Compound	System	Functional	Remark	Result
monoclinic HfO2	complex formed by a N dopant on an O site and the Li interstitial, charge +1, spin 1/2, on the O site with 3 Hf at a mean 2.08 Å, about C1 symmetry	PBEsol on HSE06 geometries	this charge is never the stable one	total hafnium spin population 0.01 electrons; total lithium spin population 0.00 electrons; total nitrogen spin population 0.76 electrons; total oxygen spin population 0.23 electrons
the aqueous reaction HOCl + SiH(SiH3)2(OSiH3) → HCl + Si(OH)(SiH3)2(OSiH3)	undissociated molecules at 1 mol/L in pure water, no explicit solvent	DLPNO-CCSD(T)/CBS//B3LYP-D4 plus ωB97M-V/SMD solvation	checked against only a few measurements	free-energy change ΔG from reactants to products at 25 °C -351.2 kJ mol⁻¹
F-Si(100)(2×1) with one Si-F bond on each dimer atom	one impact of a neutral 25 eV Cl atom, incident along the normal, aimed at a point 0.1 Å from the highest Si atom, on a line that passes 0.59 Å from F 1.5 Å above the top and 0.10 Å from Si at the top, slab at 0 K	r2SCAN molecular dynamics	one trajectory, not a mean	maximum depth d_max of Cl below the topmost host atom (negative above it) 0.42 angstrom; distance of closest approach between the projectile and any F atom 1.35 angstrom; distance of closest approach between the projectile and any Si atom 1.83 angstrom; maximum recoil energy Er,max of Si slab atoms 8.37 eV; maximum recoil energy Er,max of F slab atoms 14.74 eV
rock-salt MgO	complex formed by a Li dopant on a Mg site and a Ti dopant on a Mg site, charge +1, atom: O with 1 Ti at 1.93 Å, 4 Mg at 2.10 to 2.26 Å and 1 Li at 2.25 Å, 1.9 Å from the defect	r2SCAN meta-GGA	-	ground-state partial charge on oxygen from Bader analysis -1.47 e; change in O Bader charge relative to the perfect crystal 0.20 e
the aqueous equilibrium [Hf(OH)2(H2O)6]²⁺ + C6H6O ⇌ [Hf(C6H5O)(OH)(H2O)6]²⁺ + H2O	ligand, in any protonation state: phenolate	PBE0-D3(BJ)/SMD//B3LYP-D4 with no outer waters	not checked against measurements, and ωB97M-V/SMD's mean absolute error on binding constants is 9.3 log units	logarithmic equilibrium constant log K at 25 °C 1.2
amorphous Ga-Zn oxide (Ga:Zn = 5:1)	Zn atom (bonded to 5 O; to 4 O without the defect; 3.38 Å from the defect) at an O vacancy (charge +2; the missing O was bonded to 2 Ga and 1 Zn; nearest metals Zn at 2.2 Å, Ga at 2.4 Å, Ga at 2.9 Å, Zn at 3.3 Å and Ga at 3.3 Å)	LAK on r2SCAN geometries	such values missed their lab check; a learned potential made the glass; includes a lasting rearrangement of the glass	C_Q(⁶⁷Zn) 16.9 MHz
OH/H-terminated GaN(10-10) (OH on every top Ga, H on every top N) with 6.1 OH nm⁻² exchanged for F	0.99 nm² cell	rev-vdW-DF2//r2SCAN+rVV10	-	ΔE_vac vs. the unmodified surface (referenced to the potential deep in the slab) 1.49 eV
Ir(111), with a quarter layer of O in fcc hollows (2×2)	C atom (bonded to 3 H and N) of intact adsorbed HNEtMe, coverage 0.98 per nm²	r2SCAN ΔSCF on r2SCAN+rVV10 geometries	its lab check passed, but had no case like this	BE(C 1s) relative to the Fermi edge with single-line experimental calibration 285.17 eV
amorphous multicomponent oxide with In, Ga and Zn cations in a mole ratio of 3:1:1	O atom (bonded to 3 In and 1 Zn; 3.47 Å from the defect) at interstitial H (charge +1; as a hydroxyl; nearest metals Ga at 2.4 Å, Zn at 2.4 Å, Zn at 2.7 Å, In at 3.0 Å and In at 3.2 Å)	LAK on r2SCAN geometries	such values missed their lab check; a learned potential made the glass	¹⁷O quadrupolar coupling constant C_Q -2.06 MHz
amorphous InGaZnO4 with 6.9 OH per nm²	band of the antisymmetric deformation of CH3 bonded to N (4 modes per cell) at the reacting site before the step O-H* + O-SiMe2(NMe2)* → (O)2SiMe2* + HNMe2 (earlier: SiMe2(NMe2)2 binds at O-H and loses NMe2 as HNMe2), 1.2 nm² cell	r2SCAN+rVV10	not checked against measurements; one small patch, and a learned potential made the glass	out-of-plane IR intensity per cell 4.9 km/mol
SiH2I2* → SiHI2* + H* on I-precovered Co/Si-terminated CoSi(100) (5.1 I/nm²)	1.17 nm² cell	harmonic transition-state theory on optB88-vdW//rev-vdW-DF2	the same calculation in rev-vdW-DF2 missed its lab check on clean surfaces' barriers; the layer rearranges into a higher form than its reference, and a lower one may exist; the search may have missed a lower arrangement of the layer	log10 of the backward rate constant in site⁻¹ s⁻¹ at 300 °C and unit coverages 11.3
a shorted capacitor of polar (Pca21) ZrO2 (001) between Ti-ended TiN(111) electrodes	8 cation planes thick, rock-salt TiN strained to fit the film, abrupt single-domain model, polarization counted from cubic fluorite, with 1/2 O added and 1/2 H added for each outermost cation at its top interface	r2SCAN+rVV10	not checked against measurements; a band edge is near the Fermi level in r2SCAN+rVV10, so carriers may spill into the film; electrons in the film probably pin an interface's barrier; such voltages were far off in lab checks, mostly with the wrong sign	built-in bias from the top-minus-bottom electron barrier difference at zero electric displacement 0.22 V
c-BN	complex formed by a C dopant on a B site and a C dopant on a B site, in its lowest form at each charge	r2SCAN meta-GGA	not checked against measurements	relaxation volume ΔV_rel of the 0 charge state 2.6 Å^3; min. slope of formation energy vs. (001) biaxial tensile strain across orientational variants of the defect, charge 0 -141 meV/%; (dE_f/dε_∥)_max over orientations, (001) biaxial strain, tension positive, q = 0 -18 meV/%; strain derivative of the defect formation energy for uniaxial stress along [110] (tensile strain positive), charge state 0, minimum over defect orientations -98 meV/%; dE_f/dε for uniaxial stress ∥ [110] (ε > 0 in tension, q = 0, max. over orientations) 80 meV/%
amorphous Ga2O3 (a-Ga2O3)	O atom (bonded to 3 Ga at 1.81 to 2.09 Å), defect-free, quenched sample 5	r2SCAN meta-GGA	such values missed their lab check; a learned potential made the glass; the sign means little, as η is near 1	¹⁷O quadrupolar coupling constant C_Q -5.11 MHz; η (EFG) 0.91
diamond-cubic Ge	complex formed by a Ga substitutional and the H interstitial, in its lowest form at each charge	r2SCAN meta-GGA	-	relaxation volume ΔV_rel of the 0 charge state 11.0 Å^3; strain derivative of the formation energy in charge state 0 under tensile biaxial strain in the (001) plane -64 meV/%; strain derivative of the defect formation energy for uniaxial stress along [110] (tensile strain positive), charge state 0, minimum over defect orientations -41 meV/%; dE_f/dε for uniaxial stress ∥ [110] (ε > 0 in tension, q = 0, max. over orientations) -22 meV/%
a-InGaZnO (In:Ga:Zn = 4:2:3) with one O atom replaced by F	at an O site originally bonded to Ga at 1.89 Å, Ga at 1.92 Å, In at 2.29 Å, In at 2.30 Å	r2SCAN meta-GGA	a learned potential made the glass; not checked against measurements; one site in one model	Fermi level, counted upwards from the conduction band minimum, at which the ion takes two electrons and parts into a neutral O vacancy and a distant ion (charge +1) 1.05 eV